Calculated properties

Within HSE06 on r²SCAN geometries, a Ga atom (with a share of the trapped electrons; neighbours O at 1.91, 1.94 and 2.02 Å; nearest metal In at 2.91 Å; 1.58 Å from the defect) at an O vacancy (charge 0; the missing O was bonded to 2 In and 1 Ga; nearest metals Ga at 1.6 Å, In at 2.2 Å, In at 2.6 Å, Ga at 3.0 Å and In at 3.6 Å) in non-crystalline In-Ga oxide of metal composition In:Ga = 3:1 (remark: such values missed their lab check; a learned potential made the glass) is found to have a ⁷¹Ga QCC (C_Q) of -20.6 MHz and an electric field gradient asymmetry parameter of 0.80.

Within rev-vdW-DF2, AlFI₂(ads) on Al₃Ti(110) with Al termination is found to have a ΔZPE of adsorption of 0.01 eV, a total net Bader charge summed over the adsorbate atoms of -1.22 e, a Δφ on adsorption at 1.4 nm² per adsorbate of 0.32 eV and a harmonic ν_max of the adsorbate of 446 1/cm.

Cl substituting for Ru at the metastable form of the coincidence interface of RuAl(110) with O-terminated α-quartz SiO2(0001) (substituting for Ru 0.3 Å from the interface plane, one solute atom per 1.26 nm², matched at 10:6 surface cells, rotated by 0°, SiO2 strained by 1.1% and -1%) was studied in r²SCAN (remark: not checked against measurements; an idealized interface, with no sites tried inside the SiO2; the partner has distorted; the clean interface may be only metastable; a lower, rearranged form isn't counted; the host has moments that may be an artifact; the interface was relaxed in a higher electronic state; the solute relaxes over 1 Å off that site), where its energy of the segregated solute minus that of the solute on a substitutional site in bulk RuAl equals -4.36 eV.

Interstitial O in beta-Ga2O3 in C2/m (charge -1, spin 1/2, about Ci symmetry, nucleus: Ga with 5 O at 1.86 to 2.00 Å, 2.0 Å from the atom with the most spin, mean of 2 alike) was studied in DD-PBE0 on HSE06 geometries (remark: this charge is never the stable one), where its e²qQ/h for ⁶⁹Ga equals -18.5 MHz and its spin density integrated over the atom's Voronoi cell equals -0.009 electrons.

The etch step *PtCl2 + *Cl → PtCl3(g) (the Pt is an adatom, and takes Cl from the terrace) on Pt(111) with 5.6 Cl per nm² on its terrace (1.07 nm² cell) was studied in RPBE//r²SCAN+rVV10 (remark: not checked against measurements; its electronic state is in doubt; the open-shell product is less sure), where its energy change of reaction through to fully separated products equals 1.45 eV, its E_des of the gaseous product equals 1.80 eV and its energy to desorb the gaseous product from its lowest-energy adsorbed form found equals 1.99 eV.

thermal ALD of Rh on Rh(111) from Rh(Me-amd)(CO)2, then CH3CH(CH3)OH (doses: 10 Pa for 2 s then 100 Pa for 10 s, with 5 s purges, Me-amd: N,N'-dimethylacetamidinate) was studied in a mean-field microkinetic model on r²SCAN+rVV10//rev-vdW-DF2 (worse than guessing on published processes) (remark: this model missed its lab check; the model has no sink for the precursor's carbon, so any that stays limits growth; the slab's lower magnetic state isn't used; unlimited, CVD-like growth from an endless supply of gas, with solid C favoured), where its net Rh deposition per ALD cycle at 400 °C equals 12 atoms/nm².

O_Te in trigonal Te was studied in r²SCAN+rVV10, where its QTAIM charge of the O atom with the defect in the 0 charge state equals -1.10 e and its QTAIM charge of the O atom with the defect in the -2 charge state equals -1.11 e.

Within HSE06, free-standing 2H-phase MoTe₂ monolayer with one Te atom replaced by CN (remark: not checked against measurements) is found to have a formation energy when neutral (from graphite, N2 gas and solid Te) of 2.66 eV.

the elementary step *AlH(N(CH₃)₂) → *Al(N(CH₃)₂) + *H on the Al/Co termination of CoAl(110) was studied in harmonic transition-state theory on rev-vdW-DF2 (remark: this method missed its lab check on barriers), where its log10 of the reverse rate constant in s⁻¹ at 300 °C, per site at unit coverages equals 11.8.

the gas-phase dissociative ionization e⁻ + nacnac → CH3NC(CH3)CHC(CH3)NCH2⁺ + H + 2 e⁻ (parent molecule: the neutral radical of the N,N'-dimethyl-2,4-pentanediiminato ligand) was studied in PBE0-D3(BJ)//ωB97X-D3(BJ) (remark: not checked against measurements), where its 0 K thermochemical limit for the reaction equals 9.41 eV.

the gas-phase silylation Al(CH3CH(CH3)O)(CH3)2 + Si2H6 → Al(SiH3)(CH3)2 + SiH3OCH(CH3)2 was studied in CCSD(T)//ωB97X-D3(BJ) (remark: not checked against measurements), where its 298 K reaction enthalpy equals 55.1 kJ mol⁻¹.

Within HSE06, wurtzite ZnO with Na on 8.33% of the cation sites and Al on 8.33% of the cation sites (stress-free, one quasi-random Zn40Na4Al4O48 cell) (remark: the same calculation in r2SCAN+rVV10 missed its lab check) is found to have an ion-clamped dielectric constant perpendicular to c of 3.51 and an extraordinary component of the high-frequency dielectric tensor, E ∥ c of 3.56.